Simulation summary

1. alpha-aluminum(III) oxide, As$_\text{Al}$, charge state -2: r2SCAN (remark: such values missed their lab check, which had only other elements) initial-state Al 2p core-level shift ΔE$_B$ with respect to the perfect crystal for the atom at 2.7 Å from the defect centre -0.37 eV, aluminum 2p initial-state chemical shift in binding energy, referenced to the perfect lattice and averaged over the 2 atoms in the lower-valued of 2 distinct sets lying 3.0 Å from the centre of the defect -0.78 eV, mean Al 2p BE shift vs. defect-free bulk in the initial-state approximation (3 atoms 3.0 Å from the defect centre, higher-valued of 2 groups at this distance) -0.60 eV, initial-state Al 2p core-level shift ΔE$_B$ with respect to the perfect crystal for the atom at 3.3 Å from the defect centre -1.29 eV, initial-state Al 2p core-level shift ΔE$_B$ with respect to the perfect crystal for the atom at 4.1 Å from the defect centre -0.95 eV
2. aluminium nitride, (H$_\text{i}$ + N$_\text{i}$) complex, charge state 0: r2SCAN (remark: such values missed their lab check, which had only other elements) initial-state Al 2p core-level shift ΔE$_B$ with respect to the perfect crystal for the atom at 1.9 Å from the defect centre -0.11 eV, initial-state Al 2p core-level shift ΔE$_B$ with respect to the perfect crystal for the atom at 2.0 Å from the defect centre 0.07 eV, initial-state Al 2p core-level shift ΔE$_B$ with respect to the perfect crystal for the atom at 2.4 Å from the defect centre -0.13 eV, initial-state Al 2p core-level shift ΔE$_B$ with respect to the perfect crystal for the atom at 2.6 Å from the defect centre 0.04 eV, initial-state Al 2p core-level shift ΔE$_B$ with respect to the perfect crystal for the atom at 2.8 Å from the defect centre 0.15 eV, initial-state Al 2p core-level shift ΔE$_B$ with respect to the perfect crystal for the atom at 3.0 Å from the defect centre 0.09 eV